crystal; system; functional; remark; result
nitrogen-on-oxygen substitutional defect in amorphous indium-gallium-zinc oxide (In:Ga:Zn molar ratio of 4:1:1); at an O site originally bonded to Ga at 1.82 Å, In at 2.11 Å, In at 2.17 Å, Fermi level at the conduction band minimum, against ½N2 and ½O2; HISS; "a learned potential made the glass; not checked against measurements, and a related check on crystals missed; one site in one model"; "formation energy in charge state +1 6.34 eV; formation energy in charge state -1 4.35 eV"
adsorbed P atom on γ-TiAl(110) with Al termination; -; r2SCAN+rVV10//rev-vdW-DF2; "the same calculation in rev-vdW-DF2 missed its lab check; the slab's lower magnetic state isn't used"; formation energy with PH₃(g) and H₂(g) as reference states -1.53 eV
an interstitial N2 molecule in amorphous Ga-Zn oxide (Ga:Zn = 1:1); at a site beside a void where it rests at charge 0 as an N2 molecule, with N bonded to no metal, and N bonded to Zn at 2.21 Å, Fermi level at the conduction band minimum, against N2 gas; hybrid DFT (HSE06); "a learned potential made the glass; not checked against measurements; without dispersion; one site in one model"; formation energy in charge state 0 0.96 eV
Ir(C₂H₄)₂ on Ir(111); -; RPBE//rev-vdW-DF2; the same calculation in rev-vdW-DF2 missed its lab check; formation energy w.r.t. Ir(s) + CH₄(g) + H₂(g) 4.62 eV
adsorbed atomic H on Si-terminated tetragonal-phase MoSi₂(112) precovered with 4.8 × 10¹⁴ Si atoms/cm²; 1.24 nm² cell; r2SCAN+rVV10//rev-vdW-DF2; the same calculation in rev-vdW-DF2 missed its lab check on clean surfaces; "reaction energy of formation from gaseous H₂ -0.60 eV; coverage-induced change in adsorption energy from the clean surface (positive if weaker) 0.03 eV"
cyclo[CCCHCHCHCH](ads) on Mo(111); -; RPBE//rev-vdW-DF2; the same calculation in rev-vdW-DF2 missed its lab check; formation energy with CH₄(g) and H₂(g) as reference states 7.08 eV
CHCHCCHO on Ru(101̄5); -; optB88-vdW//rev-vdW-DF2; the same calculation in rev-vdW-DF2 missed its lab check; formation energy referenced to gas-phase CH₄, H₂O and H₂ 3.20 eV
self-trapped holes (a peroxide at charge +2) in amorphous In-Ga-Zn oxide (In:Ga:Zn = 3:2:1); on atoms within a few Å of an O site at the top of the valence band, originally bonded to Ga at 1.96 Å, Zn at 1.97 Å, Zn at 2.04 Å, In at 2.32 Å, Fermi level at the conduction band minimum, against the perfect film; hybrid DFT (HSE06); "a learned potential made the glass; not checked against measurements, and a related check on crystals missed; one site in one model"; formation energy in charge state +2 2.79 eV
one added water molecule (whole or as two hydroxyls) in amorphous In-Zn oxide (In:Zn = 2:1); at a site beside a void where it rests at charge 0 as two hydroxyls, with O bonded to In at 2.20 Å, In at 2.31 Å, In at 2.40 Å, and O bonded to Zn at 2.02 Å, In at 2.26 Å, Fermi level at the conduction band minimum, against water vapour; HISS; "a learned potential made the glass; not checked against measurements, and a related check on crystals missed; without dispersion; one site in one model"; formation energy in charge state 0 -1.41 eV
interstitial O in amorphous InGaZnO4 of low density (4.75 g/cm³); at a site where it rests at charge 0 as a peroxide ion, with O bonded to In at 2.17 Å, In at 2.25 Å, and O bonded to Zn at 2.09 Å, In at 2.16 Å, Fermi level at the conduction band minimum, against ½O2; HSE06 (relaxed in HSE06); "a learned potential made the glass; not checked against measurements, and a related check on crystals missed; one site in one model"; formation energy in charge state 0 0.46 eV
atomic H adsorbed on Si-terminated C54-TiSi2(111) precovered with 8.8 Si per nm²; 1.36 nm² cell; RPBE//rev-vdW-DF2; the same calculation in rev-vdW-DF2 missed its lab check on clean surfaces; "reaction energy of formation from gaseous H₂ -0.12 eV; coverage-induced change in adsorption energy from the clean surface (positive if weaker) 0.00 eV"
self-trapped holes (a peroxide at charge +2) in amorphous In-Ga-Zn oxide (In:Ga:Zn = 1:4:1); on atoms within a few Å of an O site at the top of the valence band, originally bonded to Ga at 1.82 Å, Zn at 2.00 Å, In at 2.12 Å, Fermi level at the conduction band minimum, against the perfect film; HISS; "a learned potential made the glass; not checked against measurements, and a related check on crystals missed; a single hole may be bound too weakly; one site in one model"; formation energy in charge state +1 2.95 eV
carbon in place of silicon close to where SiO₂ meets the polar surfaces of the 4H polytype of SiC; 3.2 Å into the 4H-SiC from interface 1, the Si face, (0001), of 4H-SiC against SiO2, at a site bonded to 4 C, Fermi level at the VBM of 4H-SiC, against graphite and Si; DFT (r2SCAN); "one site in one model; not checked against measurements"; "defect formation energy in charge state +1 4.69 eV; defect formation energy in charge state 0 4.19 eV; defect formation energy in charge state -1 6.97 eV"
CHCCHCHC adsorbed on Cu(111); -; optB88-vdW//rev-vdW-DF2; the same calculation in rev-vdW-DF2 missed its lab check; formation energy with CH₄(g) and H₂(g) as reference states 8.05 eV
chlorine substituting for oxygen in amorphous indium zinc oxide with In:Zn = 1:3; at an O site originally bonded to Zn at 1.95 Å, Zn at 1.98 Å, Zn at 2.01 Å, In at 2.22 Å, Fermi level at the conduction band minimum, against ½Cl2 and ½O2; DFT (r2SCAN); "a learned potential made the glass; not checked against measurements; one site in one model; in a larger cell the conduction band may take its electrons"; formation energy in charge state -1 5.02 eV
C2 adsorbed on Ni(111); -; r2SCAN+rVV10//rev-vdW-DF2; the same calculation in rev-vdW-DF2 missed its lab check; formation energy with CH₄(g) and H₂(g) as reference states 3.83 eV
TiHNCl adsorbed on N/Ti-terminated TiN(100); -; optB88-vdW//rev-vdW-DF2; the same calculation in rev-vdW-DF2 missed its lab check; formation energy w.r.t. Ti(s) + HCl(g) + NH₃(g) + H₂(g) -3.01 eV
BN on the Co/Si-terminated (100) surface of CoSi; -; r2SCAN+rVV10//rev-vdW-DF2; "the same calculation in rev-vdW-DF2 missed its lab check; the slab's lower magnetic state isn't used"; formation energy referenced to gas-phase BH₃, NH₃ and H₂ -0.46 eV
one added water molecule (whole or as two hydroxyls) in amorphous In-Ga oxide (In:Ga = 1:1); at a site beside a void where it rests at charge 0 as two hydroxyls, with O bonded to In at 2.16 Å, In at 2.31 Å, In at 2.50 Å, and O bonded to Ga at 1.95 Å, In at 2.35 Å, In at 2.38 Å, Fermi level at the conduction band minimum, against water vapour; DD-PBE0; "a learned potential made the glass; not checked against measurements, and a related check on crystals missed; without dispersion; one site in one model"; formation energy in charge state 0 -0.73 eV
CH₃N(CH)CH₂CH₂N(CH₃)CH₃ on the Al/Ni-terminated (110) surface of NiAl; -; r2SCAN+rVV10//rev-vdW-DF2; the same calculation in rev-vdW-DF2 missed its lab check; formation energy referenced to gas-phase CH₄, NH₃ and H₂ 6.16 eV
CH2C(CH)CH2 adsorbed on Mo/N-terminated β-Mo2N(001); -; r2SCAN+rVV10//rev-vdW-DF2; "the same calculation in rev-vdW-DF2 missed its lab check; the program warned about an electronic state"; formation energy with CH₄(g) and H₂(g) as reference states 2.62 eV
fluorine interstitial (F_i) in a-In-Ga-Zn-O with In:Ga:Zn = 2:1:3; at a site where it rests at charge -1 as a fluoride ion, with F bonded to Zn at 2.08 Å, Zn at 2.08 Å, Zn at 2.37 Å, Fermi level at the conduction band minimum, against ½F2; hybrid DFT (HSE06); "a learned potential made the glass; not checked against measurements; one site in one model"; formation energy in charge state -1 -2.73 eV
SiFN(CH₃)₂ adsorbate on the silicon-terminated (112) face of tetragonal-phase WSi₂; -; rev-vdW-DF2; this method missed its lab check; formation energy w.r.t. CH₄(g), NH₃(g), SiH₄(g), HF(g) and H₂(g) -0.76 eV
self-trapped holes (a peroxide at charge +2) in amorphous In-Ga-Zn oxide (In:Ga:Zn = 3:1:1); on atoms within a few Å of an O site at the top of the valence band, originally bonded to Zn at 1.87 Å, Ga at 1.92 Å, In at 2.03 Å, Fermi level at the conduction band minimum, against the perfect film; DFT (r2SCAN); "a learned potential made the glass; not checked against measurements, and a related check on crystals missed; a single hole may be bound too weakly; one site in one model"; formation energy in charge state +1 0.84 eV